Compound, Space group, experimental value, Theory, Result
orthorhombic BiB3O6, Pca2_1, -, "a calculation of effective masses (r2SCAN on HSE06's structure, without spin-orbit coupling)", energy separation between the CBM and the opposite-spin conduction band edge 0.00 eV; energy separation to the next conduction band at the CBM 0.24 eV; smallest separation ΔE_min to the next band for near-edge hole states 0.00 eV; hole effective mass in the lightest direction 1.14 m_e; magnitude of the exchange splitting of the valence band edge 0.00 eV; separation ΔE between the top valence band and the next lower band at the hole band edge 0.01 eV
orthorhombic Li5TlO4, Pmmn, -, r²SCAN, high-frequency dielectric constant ε∞ (r2SCAN) 3.53
zinc-blende Ge0.5Si0.5, -, "Ge0.5Si0.5 (alloy, amorphous): optical gap 1.43 eV (film, hydrogenated a-Si,Ge:H, about 50 at.% Ge, magnetron sputtered, Tauc plot)", r2SCAN+rVV10, calculated E_gap 0.73 eV
monoclinic RbNb4O10, C2/m, -, r²SCAN, ρ 4.02 g/cm3; energy above the convex hull of competing phases 44 meV/atom; atomization energy per atom 6.45 eV atom⁻¹; density of states at the Fermi level 0.16 per eV per atom
(0001) rhombohedral Ti3O2N2 surface, R-3m, -, r²SCAN, E_vac − EF 5.49 eV
Mg2Zr3N5, I4/mmm, -, r²SCAN, G-modulus 163 GPa; E 394 GPa
orthorhombic SrV3O9, C222_1, -, r²SCAN, formation energy per atom -2.49 eV atom⁻¹
tetragonal Ta2O5, P4_2/mmc, -, r²SCAN, net magnetic moment μ 0.00 μ_B/atom